Simulation summary

B3LYP-D4/C-PCM run on third transition state in the aqueous cleavage of the Ge-Ge bond of GeF3-GeH3 (a cluster model of germanium) by HF2⁻, 3 further explicit waters, etchant at 1 mol/L, associative path; at this point: Ge-Ge breaks finished: germanium–germanium separation along the bond to the leaving group = 3.695 Å, imaginary frequency magnitude = 65 cm-1
B3LYP-D4/C-PCM run on first transition state in the aqueous oxidation of the Ge-Ge bond of GeH2F-GeH3 (a cluster model of germanium) by H2O2, 3 further explicit waters, etchant at 1 mol/L, multistep oxidation; at this point: Ge-O forms and 2 H transfers finished: germanium–germanium separation along the bond to the leaving group = 2.441 Å, imaginary frequency magnitude = 458 cm-1, length of the forming Ge–O bond = 2.048 Å, angle of the bond being formed to the leaving-group bond = 88 deg
B3LYP-D4/C-PCM run on third intermediate in the aqueous cleavage of the Ge-Ge bond of Ge(GeH3)F2-GeH3 (a cluster model of germanium) by F⁻, 3 further explicit waters, etchant at 1 mol/L, associative path; at this point: with the bond broken and a new group on the center finished: germanium–germanium separation along the bond to the leaving group = 4.465 Å, d(Ge–O) of the new bond = 2.087 Å, ∠(new bond, bond to LG) = 44 deg
B3LYP-D4/C-PCM run on the intermediate in the aqueous oxidation of the Ge-Ge bond of GeH2F-GeH3 (a cluster model of germanium) by peracetic acid, 3 further explicit waters, etchant at 1 mol/L, multistep oxidation; at this point: adduct finished: germanium–germanium separation along the bond to the leaving group = 2.434 Å, d(Ge–O) of the new bond = 2.031 Å, ∠(new bond, bond to LG) = 89 deg
B3LYP-D4/C-PCM run on second transition state in the aqueous cleavage of the Ge-Ge bond of GeH(OH)2-GeH3 (a cluster model of germanium) by OH⁻, 3 further explicit waters, etchant at 1 mol/L, associative path; at this point: Ge-Ge breaks finished: germanium–germanium separation along the bond to the leaving group = 3.165 Å, imaginary frequency magnitude = 96 cm-1
B3LYP-D4/C-PCM run on fourth transition state in the aqueous oxidation of the Ge-Ge bond of GeF3-GeH3 (a cluster model of germanium) by peracetic acid, 3 further explicit waters, etchant at 1 mol/L, multistep oxidation; at this point: Ge-O forms, Ge-O breaks, O-O breaks and H transfer finished: germanium–germanium separation along the bond to the leaving group = 4.377 Å, imaginary frequency magnitude = 462 cm-1, length of the forming Ge–O bond = 2.335 Å, angle of the bond being formed to the leaving-group bond = 58 deg